First-principles data

DFT-PBEsol gives CaSn3 in Pm-3m, #221 an electron-phonon-coupling-weighted log-average phonon energy of 9.7 meV, a clean-limit London penetration depth of 46 nm, an intrinsic coherence length ξ0 of 6155 nm and a twice the first moment of the Eliashberg function α²F(ω) of 53 meV². DFT-PBEsol predicts that LaZn2 in Imma, #74 has an electron-phonon-coupling-weighted log-average phonon energy of 9.3 meV, a clean-limit London penetration depth of 70 nm, an intrinsic coherence length ξ0 of 69 nm, a superconducting gap anisotropy on the Fermi surface of 24 % and a twice the first moment of the Eliashberg function α²F(ω) of 102 meV². DFT-r2SCAN gives HfTa6Mo5 in Immm an electron-phonon-coupling-weighted log-average phonon energy of 15.3 meV, a λL (clean limit, r2SCAN) of 42 nm, a ξ0 (clean limit, r2SCAN) of 554 nm and a λep⟨(ħω)²⟩ with the r²SCAN functional of 156 meV². DFT-PBEsol predicts that MoPt2 in Immm, #71 has an electron-phonon-coupling-weighted log-average phonon energy of 16.3 meV, a clean-limit London penetration depth of 39 nm, an intrinsic coherence length ξ0 of 666 nm, a superconducting gap anisotropy on the Fermi surface of 228 % and a twice the first moment of the Eliashberg function α²F(ω) of 155 meV².